Calculated properties

BaLaNiO4 (I4mm) by r2SCAN+U -> L* (CIELAB colour) 42, CIELAB red-green coordinate a* 6, CIELAB yellow-blue coordinate b* -6, metric chroma C*ab 8
PdPtRh2 (P4mm) by r2SCAN -> L* (CIELAB colour) 91, CIELAB red-green coordinate a* 0.00, CIELAB yellow-blue coordinate b* 2, metric chroma C*ab 2
AlAu2Sn2 (Cmc21) by r2SCAN -> L* (CIELAB colour) 82, CIELAB red-green coordinate a* 0.00, CIELAB yellow-blue coordinate b* 2, metric chroma C*ab 2
O2P3Sr6 (I4/mmm) by r2SCAN+rVV10 -> L* (CIELAB colour) 46, CIELAB red-green coordinate a* -2, CIELAB yellow-blue coordinate b* -9, metric chroma C*ab 10